With GGA-PBEsol, we obtain for the band of the Hf-O stretch of OH bonded to Hf (mixed with the Hf-O stretch of O bonded to Hf and Si; the lower in wavenumber of 2 such; one mode per cell) at the reacting site after the step Hf-O-H* + SiH(NMe2)3 → Hf-O-SiH(NMe2)2* + HNMe2 (earlier: HfCl4 binds at O-H and loses Cl as HCl, then H2O replaces the grafted group's Cl with OH, releasing HCl (three times)) on (101) surface of α-cristobalite SiO<sub>2</sub> with 4.9 Q³ silanols/nm² (supercell cross-section 1.6 nm²) (remark: such values missed their lab check in r2SCAN+rVV10; the product may have lower forms; less sure, as it couples to atoms that were held) a harmonic wavenumber of 507 cm-1. With r²SCAN+rVV10, we obtain for the band of the skeletal bend at C bonded to three C and N (mixed with the skeletal bend at Mo bonded to four N; rock of CH3 bonded to C; one mode per cell) at the reacting site after the step N-H* + Mo(NtBu)2(NMe2)2 → N-Mo(NtBu)2(NMe2)* + HNMe2 on β-Si<sub>3</sub>N<sub>4</sub>(0001) with NH<sub>2</sub> and NH coverages of 6.0 and 6.0 nm⁻² (supercell cross-section 1.5 nm²) (remark: such values missed their lab check in r2SCAN+rVV10; the product may have lower forms) a harmonic wavenumber of 466 cm-1 and a harmonic wavenumber with D in place of H of 414 cm-1. With r²SCAN+rVV10, we obtain for the band of the Si-O stretch of OH bonded to Si (the higher in wavenumber of 2 such; one mode per cell) at the reacting site before the step O-H* + HfCl4 → O-HfCl3* + HCl on 4H-SiC(0001) surface with each topmost Si atom terminated by one OH group (supercell cross-section 1.0 nm²) (remark: an idealized termination) a harmonic wavenumber of 940 cm-1 and a harmonic wavenumber with D in place of H of 937 cm-1. With HSE06 at r²SCAN's lattice, we obtain for magnesium replacing gallium adjacent to silicon replacing gallium in α-GaN (charge 0, C1 symmetry, local vibrational mode: the 2nd highest of 9, mainly a stretch of N-Si) (remark: may lie within the host's longitudinal optical band) a harmonic wavenumber of 780 cm-1. With RPBE at r²SCAN's lattice, we obtain for magnesium replacing gallium adjacent to nitrogen replacing arsenic in zinc-blende GaAs (charge -1, C3v symmetry, local vibrational mode: the 2nd highest of 3, mainly a stretch of Mg-N) a harmonic wavenumber (64-site cell, one k-point) of 501 cm-1. Calculations on the band of the bend of OH bonded to Hf and Ru (the higher in wavenumber of 2 such; one mode per cell) at the reacting site after the step O-H* + Ru(EtCp)(dmpd) → O-Ru(EtCp)* + Hdmpd (dmpd = 2,4-dimethylpentadienyl) on hydroxylated monoclinic HfO2(-111), with 2.3 terminal OH and 2.3 bridging OH per nm² (1.3 nm² cell) with GGA-PBEsol (remark: such values missed their lab check in r2SCAN+rVV10; the product may have lower forms) yield a harmonic wavenumber of 778 cm-1. With GGA-PBEsol, we obtain for the band of the bend of OH bonded to Ga and In (the higher in wavenumber of 2 such; one mode per cell) at the reacting site after the step O-SiH3* + H2O → O-SiH2(OH)* + H2 (earlier: SiH3(NiPr2) binds at O-H and loses NiPr2 as HNiPr2) on OH-terminated amorphous InGaZnO<sub>4</sub> (6.9 OH nm⁻²) (supercell cross-section 1.2 nm²) (remark: such values missed their lab check in r2SCAN+rVV10; one small patch, and a learned potential made the glass; the product may have lower forms) a harmonic wavenumber of 1127 cm-1. Calculations on the band of the umbrella of CH3 bonded to Si (one mode per cell) at the reacting site after the step SiH3CH3(g) → SiH3* + CH3* (at the two atoms of one dimer (bare Si and bare Si)) on otherwise H-covered Si(001)-2×1 (2.4 nm² cell) with GGA-PBEsol (remark: the product may have lower forms) yield a harmonic wavenumber of 1197 cm-1. With PBEsol at r²SCAN's lattice, we obtain for P on Ge's site next to interstitial O in zinc-blende SiGe [F-43m] (an ordered alloy, charge +1, Cs symmetry, local vibrational mode: the 3rd highest of 7, mainly a stretch of Si-P) a harmonic wavenumber (64-site cell, one k-point) of 447 cm-1. With PBEsol at r²SCAN's lattice, we obtain for nitrogen replacing phosphorus adjacent to an interstitial hydrogen atom in zinc-blende GaP [F-43m] (charge +1, C3v symmetry, local vibrational mode: the 3rd highest of 4, 2-fold degenerate) a harmonic wavenumber (64-site cell, one k-point) of 445 cm-1. With r²SCAN, we obtain for Mg on In's site next to Si on In's site in zinc-blende InP [F-43m] (charge 0, Cs symmetry, local vibrational mode: the 3rd highest of 12 found about its light atoms) (remark: further local modes may be missing) a harmonic wavenumber of 404 cm-1, a harmonic wavenumber (64-site cell, one k-point) of 403 cm-1 and a harmonic wavenumber (³⁰Si in place of ²⁸Si at the defect's Si) of 396 cm-1. With rev-vdW-DF2, we obtain for the band of the rock of CH3 bonded to Si (the highest in wavenumber of 3 such; 3 modes per cell) at the reacting site after the step SiMe3(NMe2) → SiMe3* + NMe2* on adsorbate-free β-Ga<sub>2</sub>O<sub>3</sub>(010) surface (supercell cross-section 1.4 nm²) (remark: such values missed their lab check in r2SCAN+rVV10; the product may have lower forms) a harmonic wavenumber (intensity-weighted mean) of 830 cm-1. With r²SCAN, we obtain for interstitial H next to interstitial N in wurtzite AlN [P63mc] (charge +1, C1 symmetry, local vibrational mode: the 3rd highest of 4, mainly a stretch of N-N) a harmonic wavenumber of 1263 cm-1, a harmonic wavenumber (¹⁵N in place of ¹⁴N at the defect's N) of 1241 cm-1 and a harmonic wavenumber (¹⁵N in place of ¹⁴N at an N 1.35 Å from the defect's N) of 1243 cm-1. Calculations on the band of the Al-O stretch of OH bonded to two Al (mixed with the bend of OH bonded to two Al; one mode per cell) at the reacting site after the step O-H* + SiPh(OMe)3 → O-SiPh(OMe)2* + MeOH on hydroxylated α-Al<sub>2</sub>O<sub>3</sub>(0001) slab bearing 15.3 bridging OH per square nanometer of surface (supercell cross-section 1.4 nm²) with GGA-PBEsol (remark: such values missed their lab check in r2SCAN+rVV10; the product may have lower forms; less sure, as it couples to atoms that were held) yield a harmonic wavenumber of 696 cm-1. Calculations on the band of the skeletal bend at CH bonded to two C and two Mo (the lower in wavenumber of 2 such; 2 modes per cell) at the reacting site before the step C5H5* + H* → CpH (earlier: CpH dissociates at a bond to H) on clean Mo(110) (supercell cross-section 1.1 nm²) with r²SCAN+rVV10 (remark: such values missed their lab check in r2SCAN+rVV10) yield a harmonic wavenumber (intensity-weighted mean) of 565 cm-1 and a harmonic wavenumber with D in place of H of 495 cm-1. Calculations on nitrogen replacing oxygen adjacent to yttrium replacing zirconium in monoclinic ZrO<sub>2</sub> [P2<sub>1</sub>/c] (charge +4, at a 3-fold site of O, C1 symmetry, local vibrational mode: the 3rd highest of 3) with PBEsol at r²SCAN's lattice (remark: its lab check passed, but had no case like this; the structure may be metastable in r2SCAN) yield a harmonic wavenumber of 874 cm-1.